DFT results

Cs₂VI₃F (space group Immm, #71) / PET-OMat-S (machine-learned potential) / volume 39 Å³/atom
GaAl₂P₂Sb (space group I-4m2, #119), (001)-plane biaxial strain: +1% / DFT-r2SCAN / volume 23 Å³/atom
In₂AlP₂As (space group P-3m1, #164) / DFT-PBEsol / volume 20 Å³/atom
Ag2CuSiSSe3 (space group Cm) / BEEF-vdW / volume 24 Å³/atom
GaSn (space group P-6m2, #187) / MS2 / volume 22 Å³/atom
Ta₃Nb₃As₃Sb₂P (space group C2, #5) / vdW-DF2 / volume 20 Å³/atom
Al3PSb2 (space group P3m1), -0.8% uniaxial strain along [0001] / PET-OMAD-S (machine-learned potential) / volume 26 Å³/atom
ZrPt2SSe5 (space group P3m1), +2.25% uniaxial strain along [0001] / r²SCAN+D3(BJ) / volume 22 Å³/atom
BaSr₃Pd (space group Pm-3m, #221) / DFT-PBEsol / volume 44 Å³/atom
RhCu₂ (space group Immm, #71) / DFT-PBEsol / volume 12 Å³/atom
Pb₅SnS₂Te₄ (space group Pm, #6) / DFT-PBEsol / volume 30 Å³/atom
Sn2PtS3Se3 (space group P3m1), +1.2% uniaxial strain along [0001] / HSE06+D3(BJ) / volume 22 Å³/atom
Cd2STe (space group P-4m2), +3.6% uniaxial strain along [100] / DFT (LDA) / volume 29 Å³/atom
RhNi (space group P4/mmm, #123) / DFT-r2SCAN / volume 12 Å³/atom
Au₄Si (space group I-42m, #121) / PET-OMat-S (machine-learned potential) / volume 18 Å³/atom
Ru₂CoAl₄ (space group R-3m, #166) / SOGGA / volume 14 Å³/atom